Computed values

PuY₂CeP₄ (P2/m, #10); r2SCAN meta-GGA; sizes of spin moments (with spin-orbit coupling, Ce): 0.77 μB; sizes of spin moments (with spin-orbit coupling, Pu): 4.47 μB; net spin moment (with spin-orbit coupling): 4.78 μB per formula unit